r2SCAN meta-GGA run on orthorhombic PdPt₃As in Cmcm, no. 63 finished: interband imaginary permittivity ε″ at 0.5 eV = 84, interband imaginary permittivity ε″ at 0.75 eV = 50, interband imaginary permittivity ε″ at 1 eV = 37, interband imaginary permittivity ε″ at 1.25 eV = 31, interband imaginary permittivity ε″ at 1.5 eV = 22, interband imaginary permittivity ε″ at 2 eV = 18
r2SCAN meta-GGA run on monoclinic BaMg₁₁Zn in C2/m, no. 12 finished: interband imaginary permittivity ε″ at 3 eV = 4.7, interband imaginary permittivity ε″ at 5 eV = 1.1
r2SCAN meta-GGA run on hexagonal SrRh₆Si₄ in P-6m2, no. 187 finished: interband imaginary permittivity ε″ at 3 eV = 13, interband imaginary permittivity ε″ at 5 eV = 7.9
r2SCAN meta-GGA run on orthorhombic Ti₄ZnGa₃ in Fmmm, no. 69 finished: interband imaginary permittivity ε″ at 3 eV = 12, interband imaginary permittivity ε″ at 5 eV = 13
r2SCAN meta-GGA run on orthorhombic YZrAu₂ in Amm2, no. 38 finished: interband imaginary permittivity ε″ at 0.5 eV = 65, interband imaginary permittivity ε″ at 0.75 eV = 49, interband imaginary permittivity ε″ at 1 eV = 36, interband imaginary permittivity ε″ at 1.25 eV = 28, interband imaginary permittivity ε″ at 1.5 eV = 23, interband imaginary permittivity ε″ at 2 eV = 16
r2SCAN meta-GGA run on Sr2Ru12P7 in P-6 finished: interband imaginary permittivity ε″ at 3 eV = 16, interband imaginary permittivity ε″ at 5 eV = 7.9
r2SCAN meta-GGA run on orthorhombic Co₂Al in Cmmm, no. 65 finished: interband imaginary permittivity ε″ at 3 eV = 11, interband imaginary permittivity ε″ at 5 eV = 6.7
r²SCAN+rVV10 run on trigonal Pt₂IrTe₆ in P-31m, no. 162 finished: interband imaginary permittivity ε″ at 3 eV = 15, interband imaginary permittivity ε″ at 5 eV = 6.9
r2SCAN meta-GGA run on rhombohedral LaPd₄CuGa₂ in R-3m, no. 166 finished: interband imaginary permittivity ε″ at 3 eV = 9.7, interband imaginary permittivity ε″ at 5 eV = 5.7
r2SCAN meta-GGA run on tetragonal SrY₂Zn₃ in P4/mmm, no. 123 finished: interband imaginary permittivity ε″ at 3 eV = 11, interband imaginary permittivity ε″ at 5 eV = 4.0
r2SCAN meta-GGA run on rhombohedral Sc₃Ni₇B₂ in R-3m, no. 166 finished: interband imaginary permittivity ε″ at 3 eV = 12, interband imaginary permittivity ε″ at 5 eV = 7.2
r2SCAN meta-GGA run on PdPt4Sb2 in P4/mmm finished: interband imaginary permittivity ε″ at 3 eV = 15, interband imaginary permittivity ε″ at 5 eV = 7.7